Crystal  Symmetry  Method  Result
triclinic C11H11FN2OS  P-1, triclinic  r²SCAN+rVV10  effective mass mn* for electrons 3° away from the a axis 2.3 m0; electron effective mass me* (9° off the b-axis) 5.4 m0
monoclinic Ag4AlF7  C2/m, monoclinic  DFT (r2SCAN)  conduction-band effective mass along b 0.46 m0; effective mass mn* for electrons 13° away from [10−1] 0.56 m0; electron effective mass me* at 29° from the (001) normal 0.58 m0
orthorhombic AmClF2  Cmcm, orthorhombic  DFT (r2SCAN)  electron effective mass me* along the c direction 12 m0; electron effective mass along the a axis 38 m0
monoclinic PbIBr2  C2/m, monoclinic  r²SCAN+rVV10  effective mass mn* for electrons 12° away from [10−1] 1.7 m0; conduction-band effective mass along b 7.9 m0; electron effective mass me* at 29° from the (001) normal 31 m0
CsVSeS2  P-1  r²SCAN+rVV10  effective mass mn* for electrons 2° away from the a axis 1.9 m0; effective mass mn* for electrons 11° away from [01−1] 21 m0; electron effective mass me* at 19° from the (001) normal 42 m0
BaPbMnS3  Cmcm  r²SCAN+rVV10  electron effective mass me* along the c direction 0.36 m0; electron effective mass along the a axis 2.1 m0; conduction-band effective mass along b 4.4 m0
monoclinic V6O11F  Pm, monoclinic  r²SCAN+U  effective mass of electrons at an angle of 9° to the crystallographic c axis 1.2 m0; electron effective mass m* along a direction tilted 9° from the reciprocal axis a* 2.3 m0; conduction-band effective mass along b 2.5 m0
CoAuF6  P-1  r²SCAN+U+rVV10  effective mass of electrons at an angle of 16° to the crystallographic c axis 1.5 m0; effective mass mn* for electrons 15° away from the a axis 3.0 m0; electron effective mass perpendicular to the ac plane 28 m0
tetragonal Y2WO6  P42/mnm, tetragonal  DFT (r2SCAN)  in-plane electron effective mass m*ab 3.4 m0; electron effective mass me* along the c direction 1.2 m0
tetragonal Sc2Ti2O5Se2  I4/mmm, tetragonal  DFT (r2SCAN)  in-plane electron effective mass m*ab 0.65 m0
trigonal InGeO3  P-31m, trigonal  DFT (r2SCAN)  in-plane electron effective mass m*ab 0.31 m0; electron effective mass me* along the c direction 0.20 m0
trigonal K2Tl4O7  P-31m, trigonal  DFT (r2SCAN)  in-plane electron effective mass m*ab 0.20 m0; electron effective mass me* along the c direction 0.26 m0
KO3  I4/mcm  DFT (r2SCAN)  in-plane electron effective mass m*ab 50 m0; electron effective mass me* along the c direction 23 m0
orthorhombic TlBeCrS3  Cmcm, orthorhombic  DFT (r2SCAN)  electron effective mass me* along the c direction 0.40 m0; electron effective mass along the a axis 5.5 m0; conduction-band effective mass along b 19 m0
Zn3Mn2O7  Cmc21  r²SCAN+U  conduction-band effective mass along b 0.59 m0; electron effective mass me* along the c direction 0.95 m0; electron effective mass along the a axis 3.9 m0
triclinic Ca2La2MgTi3O12  P1, triclinic  DFT (r2SCAN)  electron effective mass me* (16° off the b-axis) 0.64 m0; electron effective mass m* along a direction tilted 16° from the reciprocal axis a* 0.84 m0
monoclinic BiNiF5  C2/c, monoclinic  r²SCAN+U  conduction-band effective mass along b 1.2 m0; electron effective mass me* along the c direction 6.8 m0; effective electron mass along a* 27 m0
triclinic Li2NpSnCl8  P-1, triclinic  r²SCAN+rVV10  effective mass mn* for electrons 19° away from the a axis 24 m0; effective mass mn* for electrons 17° away from [1−11] 32 m0
orthorhombic CsK2MgBr5  Immm, orthorhombic  r²SCAN+rVV10  electron effective mass along the a axis 0.36 m0; electron effective mass me* along the c direction 0.37 m0; conduction-band effective mass along b 0.41 m0
rhombohedral RbInI2  R-3m, rhombohedral  r²SCAN+rVV10  in-plane electron effective mass m*ab 0.35 m0; electron effective mass me* along the c direction 1.1 m0
hexagonal CsCrF4  P-62m, hexagonal  r²SCAN+U  in-plane electron effective mass m*ab 50 m0; electron effective mass me* along the c direction 0.58 m0
orthorhombic KNa2AgCl4  Cmcm, orthorhombic  r²SCAN+rVV10  electron effective mass along the a axis 0.44 m0; electron effective mass me* along the c direction 0.51 m0; conduction-band effective mass along b 0.52 m0
rhombohedral Ba3Y4O9  R32, rhombohedral  DFT (r2SCAN)  in-plane electron effective mass m*ab 1.5 m0; electron effective mass me* along the c direction 0.75 m0
MgZn2As2  P-3m1  DFT (r2SCAN)  in-plane electron effective mass m*ab 0.20 m0; electron effective mass me* along the c direction 0.18 m0
orthorhombic ordered SnSe0.25S0.75  Pmn21, orthorhombic  r²SCAN+rVV10  conduction-band effective mass along b 0.19 m0; electron effective mass me* along the c direction 0.73 m0; electron effective mass along the a axis 0.81 m0
tetragonal Cs2RbHfOF5  I4mm, tetragonal  DFT (r2SCAN)  in-plane electron effective mass m*ab 0.51 m0; electron effective mass me* along the c direction 0.44 m0
Nb9VO25  I-4  DFT (r2SCAN)  in-plane electron effective mass m*ab 9.0 m0; electron effective mass me* along the c direction 0.64 m0
triclinic BaSi7P10  P1, triclinic  DFT (r2SCAN)  electron effective mass me* (26° off the b-axis) 0.23 m0; electron effective mass me* at 34° from the (001) normal 0.39 m0; electron effective mass m* along a direction tilted 12° from the reciprocal axis a* 1.3 m0
Na3Mg2US6  C2/m  DFT (r2SCAN)  conduction-band effective mass along b 4.9 m0; electron effective mass along the a axis 5.5 m0
Rb3YSb2O6  P-3m1  DFT (r2SCAN)  in-plane electron effective mass m*ab 0.81 m0; electron effective mass me* along the c direction 1.5 m0
Ca3Ta2O8  I41/a  DFT (r2SCAN)  in-plane electron effective mass m*ab 12 m0; electron effective mass me* along the c direction 5.8 m0
monoclinic C12H14Br2SiZr  C2/c, monoclinic  r²SCAN+rVV10  electron effective mass m* along a direction tilted 12° from the reciprocal axis a* 4.2 m0; conduction-band effective mass along b 14 m0; effective mass of electrons at an angle of 12° to the crystallographic c axis 23 m0